We ran PBEsol ΔSCF on r²SCAN+rVV10 geometries on a surface O atom (bonded to 3 Al; 3.0 Å below the adsorbate-free surface's top heavy atom) beside intact adsorbed Si(nPr)Cl3 on amorphous Al2O3 with 7.2 OH per nm² (coverage 0.90 per nm²) (remark: its lab check passed, but had no case like this; one small patch, and a learned potential made the glass; the surface is metastable, as it has a lower form; at best metastable, as a reacted form is lower; a bond of the surface opens) and found that its O 1s XPS peak position on a binding-energy scale zeroed at the adsorbate-free surface's vacuum level and calibrated with one measured line is 535.67 eV and its oxygen 1s core-electron binding energy shift (ΔCEBE) from the same level in the substrate is -0.37 eV. When an O atom (in C5O5W; bonded to C; one of 3 alike) of reacted W(CO)6 (split into C5O5W (on Ru) and CO (on Ru)) on (0001) face of ruthenium with 25% of its hcp hollows filled by oxygen in a 2×2 superstructure (areal coverage of 0.99 per square nanometer) is calculated with r²SCAN ΔSCF on r²SCAN+rVV10 geometries (remark: its lab check passed, but had no case like this; other products may be lower), the O 1s BE (vs. EF, one-point calibration to experiment) is 532.39 eV. When a surface O atom (bonded to 2 Si, and to Ru of the adsorbate; 2.1 Å below the adsorbate-free surface's top heavy atom) beside the adsorbed product of the step O-Ru(C5H5)* + H2 → O-RuH* + CpH (earlier: RuCp2 binds at O-H and loses Cp as CpH) on α-cristobalite SiO₂ (101) with silanol number αOH = 4.9 nm⁻² (single silanols) (areal coverage of 0.61 per square nanometer) is calculated with r²SCAN ΔSCF on r²SCAN+rVV10 geometries (remark: its lab check passed, but had no case like this; the product may have lower forms), the O 1s XPS peak position on a binding-energy scale zeroed at the adsorbate-free surface's vacuum level and calibrated with one measured line is 537.89 eV, the oxygen 1s core-electron binding energy shift (ΔCEBE) from the same level in the substrate is -0.09 eV, the ΔBE_initial(O 1s) vs. substrate peak is 0.24 eV and the core-hole screening contribution to the O 1s BE shift relative to the substrate signal is -0.33 eV. We ran r²SCAN ΔSCF on an O atom (bonded to 2 Hf at 1.96 to 2.00 Å and 1 Ti at 2.05 Å; 2.9 Å from the defect's centre; 2.0 Å into the monoclinic HfO2(010) from the electrode's outer plane) at O on N's site (in the electrode's outer plane) in a stack of TiN(001)/m-HfO₂(010)/TiN(001) stack (remark: atoms' shifts narrowly missed their lab check; one small model of the interface; the stack has a lower, rebuilt form; the oxide's binding energies are probably too high) and found that its O 1s BE (vs. EF, calibrated to one measured line) is 531.10 eV. When a surface O atom (bonded to H and Ga, and to Al of the adsorbate; donating an H bond to O; 0.1 Å above the adsorbate-free surface's top heavy atom) beside intact adsorbed AlMe3 on a-InGaZnO₄ (6.9 OH/nm²) (areal coverage of 0.86 per square nanometer) is calculated with r²SCAN ΔSCF on r²SCAN+rVV10 geometries (remark: its lab check passed, but had no case like this; one small patch, and a learned potential made the glass; the surface is metastable, as it has a lower form; at best metastable, as a reacted form is lower), the O 1s XPS peak position on a binding-energy scale zeroed at the adsorbate-free surface's vacuum level and calibrated with one measured line is 537.18 eV, the oxygen 1s core-electron binding energy shift (ΔCEBE) from the same level in the substrate is 2.63 eV, the ΔBE_initial(O 1s) vs. substrate peak is 1.17 eV and the core-hole screening contribution to the O 1s BE shift relative to the substrate signal is 1.46 eV. We ran r²SCAN ΔSCF on r²SCAN+rVV10 geometries on an O atom (in C4H10AlO; bonded to C and Al) of the adsorbed product of the step Si-H* + AlMe2(OiPr) → Si-AlMe(OiPr)* + CH4 on H/Si(100)-(2×1) (1 ML, one H per dimer atom) (areal coverage of 0.85 per square nanometer) (remark: its lab check passed, but had no case like this; the product may have lower forms) and found that its O 1s XPS peak position on a binding-energy scale zeroed at the adsorbate-free surface's vacuum level and calibrated with one measured line is 535.78 eV. When an O atom (bonded to 3 Mo of the surface) of reacted SOCl2 (split into S (on Mo), O (on Mo) and 2 × Cl (on Mo)) on bare Mo(110) (coverage 0.89 per nm²) is calculated with PBEsol ΔSCF on r²SCAN+rVV10 geometries (remark: other products may be lower), the O 1s BE (vs. EF, one-point calibration to experiment) is 530.48 eV. We ran PBEsol ΔSCF on r²SCAN+rVV10 geometries on a surface O atom (bonded to H and Hf, and to Si of the adsorbate; 0.1 Å above the adsorbate-free surface's top heavy atom) beside intact adsorbed SiF4 on HfO₂(1̄11) (monoclinic, hydroxylated, 2.3 terminal OH nm⁻² + 2.3 bridging OH nm⁻²) (areal coverage of 0.76 per square nanometer) (remark: its lab check passed, but had no case like this) and found that its O 1s XPS peak position on a binding-energy scale zeroed at the adsorbate-free surface's vacuum level and calibrated with one measured line is 537.77 eV and its oxygen 1s core-electron binding energy shift (ΔCEBE) from the same level in the substrate is 2.42 eV. We ran PBEsol ΔSCF on r²SCAN+rVV10 geometries on a surface O atom (bonded to H and 2 Ti; donating an H bond to Br; level with the adsorbate-free surface's top heavy atom) beside reacted HBr (split into Br (on Ti) and H (on O)) on bare anatase TiO2(101) (coverage 0.86 per nm²) (remark: its lab check passed, but had no case like this; other products may be lower) and found that its O 1s XPS peak position on a binding-energy scale zeroed at the adsorbate-free surface's vacuum level and calibrated with one measured line is 537.12 eV and its oxygen 1s core-electron binding energy shift (ΔCEBE) from the same level in the substrate is 1.45 eV.